Crystal  Case  Functional  Remark  Result
glassy InGaZnO4  Ga atom (bonded to 4 O at 1.80 to 1.88 Å) (the 2nd highest in coupling of 3 such), defect-free, quenched sample 3  LAK on r2SCAN geometries  such values missed their lab check; a learned potential made the glass  ⁷¹Ga NMR quadrupolar coupling parameter C_Q 16.6 MHz
amorphous Ga2O3  Ga atom (bonded to 4 O and 1 H; to 5 O without the defect; 1.77 Å from the defect) at an O vacancy holding one H (charge +1; as H on metal; the missing O was bonded to 3 Ga; nearest metals Ga at 1.8 Å, Ga at 1.9 Å, Ga at 2.4 Å, Ga at 3.3 Å and Ga at 3.6 Å)  r2SCAN  such values missed their lab check; a learned potential made the glass  ⁷¹Ga NMR quadrupolar coupling parameter C_Q 9.7 MHz; EFG tensor asymmetry 0.48
a-InGaZnO (In:Ga:Zn = 1:3:2)  Ga atom (bonded to 4 O at 1.84 to 1.85 Å), defect-free, quenched sample 7  LAK on r2SCAN geometries  such values missed their lab check; a learned potential made the glass  ⁷¹Ga NMR quadrupolar coupling parameter C_Q 9.0 MHz